Calculated properties

With PBEsol, we obtain for SrCaPCl [Pmmm, #47] (at the lattice parameters of SrCaPBr) a lowest zone-centre optic mode frequency (negative when imaginary) of 73.77 cm^-1.
Calculations on Ga3PAsSb [P3m1] with PET-OMat-S (machine-learned potential) yield a B$_{0}$ of 57 GPa.
Calculations on Sn2Ge3SiN8 [Pm] (-1% biaxial strain in the (001) plane) with PBE yield an a-axis lattice constant of 8.132 Å, a length of lattice vector b of 3.158 Å, a cell length c of 8.284 Å, a D$_{calc}$ of 5.260 g/cm³, a mean nearest-neighbor separation of 1.848 Å and a shortest Sn nearest-neighbour distance of 1.986 Å.
With PET-OMat-S (machine-learned potential), we obtain for Ru2FeTa [Fm-3m] a B$_{0}$ of 226 GPa.
With PBEsol, we obtain for ZrTa$_{2}$C$_{3}$ [P$\bar{3}$m1, #164] (biaxially strained by +2.4% in the (0001) plane) a mean atomic volume of 11.8 Å^3/atom.
Calculations on ordered BaHf$_{0.5}$Zr$_{0.5}$N$_{2}$ [P4mm, #99] with MACE-MPA-0 (machine-learned potential) yield a mean atomic volume of 18.6 Å^3/atom.
With r2SCAN, we obtain for ordered Sn$_{0.125}$Si$_{0.375}$Ge$_{0.5}$ [Cm, #8] (biaxially strained by +0.75% in the (100) plane) a mean atomic volume of 23.4 Å^3/atom.
Calculations on Ti$_{5}$Nb$_{2}$C$_{3}$N$_{4}$ [R3m, #160] (external pressure of 4 GPa) with PBE yield a (V − V$_{0}$)/V$_{0}$ of -1.417 %.
Calculations on ordered InGa$_{0.5}$Al$_{0.5}$Se$_{3}$ [Cm, #8] with PBE+D3 (remark: doubtful: it includes the strain energy of another functional's geometry) yield a ΔH$_{f}$ of -0.59 eV atom⁻¹.
Calculations on ordered Cs$_{0.5}$Li$_{1.5}$S [P$\bar{3}$m1, #164] (biaxially strained by -1% in the (0001) plane) with r2SCAN yield an effective mass of electrons of 0.44 m₀.
Calculations on PbSnNCl [R3m, #160] with PBE+D3(BJ) yield a density of states within about 0.2 eV of the Fermi energy of 0.184 states/eV per atom.
Calculations on Mg$_{2}$Cd$_{2}$CaZnO$_{6}$ [Cm, #8] with PBEsol yield a ΔH$_{f}$ of -1.92 eV atom⁻¹.
As measured, unstrained AlN (adamantine, P63mc) has a band gap of 6.2 eV (300 K). With HSE06@PBE, we obtain for 2H-AlN (ε = -4.5% along [11$\bar{2}$0], all other strain components zero) a computed VBM–CBM gap of 5.77 eV.
With MACE-MPA-0 (machine-learned potential), we obtain for monoclinic AlInGa4P4As2 [Cm, no. 8] (ε_biax = +2% in the (100) plane) an elastic strain energy of 8.806 meV per atom and a mean in-plane stress σ$_{∥}$ (positive = tensile) of 2.997 GPa.
Calculations on rock-salt HfB [Fm$\bar{3}$m, #225] with r2SCAN yield a density of states within about 0.2 eV of the Fermi energy of 0.523 states/eV per atom, a Fermi velocity averaged over the Fermi surface of 7.232 10⁵ m/s, a Hill shear modulus of 93.36 GPa, a Young's modulus E in the Hill approximation of 238.6 GPa, a C$_{11}$ of 408.8 GPa and a C$_{12}$ of 64.28 GPa.
Calculations on ScFe4Al4Sn4 [Fmm2] with PBE yield a magnetization M of 0.00 μB per atom.
With PBEsol, we obtain for ordered Ta$_{0.4}$Nb$_{0.6}$N [P$\bar{6}$m2, #187] (biaxially strained by -1.5% in the (0001) plane) a computed VBM–CBM gap of 0.00 eV.
With PBE0@PBE, we obtain for LiAlO2 [P41212] (+1.6% biaxial strain in the (001) plane) a computed VBM–CBM gap of 7.08 eV.
Calculations on Al$_{3}$PAsSb [P3m1, #156] (ε = +2% along [11$\bar{2}$0], all other strain components zero) with PBE0 yield a computed minimum vertical band gap of 1.783 eV.
Calculations on Ga [Cmce, #64] with PBEsol yield a density of states within about 0.4 eV of the Fermi energy of 0.219 states/eV per atom.
Calculations on TaAg$_{3}$ [Pm$\bar{3}$m, #221] (-1.5% [111] uniaxial strain) with AM05 (remark: doubtful) yield an elastic strain energy of 1.659 meV per atom.
Calculations on Au$_{2}$In [Amm2, #38] (biaxially strained by -1.5% in the (001) plane) with PBE yield an a-axis lattice constant of 4.330 Å, a length of lattice vector b of 3.296 Å, a cell length c of 16.91 Å, a D$_{calc}$ of 14.00 g/cm³, a mean nearest-neighbor separation of 2.856 Å and a shortest Au nearest-neighbour distance of 2.821 Å.
Calculations on ordered GeZr$_{0.5}$Ti$_{0.5}$O$_{4}$ [P2, #3] (biaxially strained by +1.5% in the (001) plane) with MACE-MPA-0+D3(BJ) (machine-learned potential) yield a mean atomic volume of 12.0 Å^3/atom.
In the lab, CoSi2 (Fm-3m) shows a bulk modulus of 158 GPa (298 K, 660 Å film on Si(100), from fitted C11 and C12, Brillouin scattering). With GFN1-xTB (tight binding), we obtain for CaF2-type CoSi$_{2}$ a B$_{0}$ of 174 GPa.